Au₆ZnCu₂ [#2]; HSE06; calculated band gap 0.0 eV